Computed values

Calculations on Fe on Si's site near the interface of pseudomorphic Si0.75Ge0.25 on Si(001) (2.1 Å into the Si0.75Ge0.25 from interface 1, at a site bonded to 4 Si) with TASK (remark: one site in one model; shallow levels aren't counted) yield an equilibrium trap charge state with the Fermi level at E_v of Si0.75Ge0.25 of 0.00 e and a stable defect charge state at E_F = E_C of Si0.75Ge0.25 of -1 e.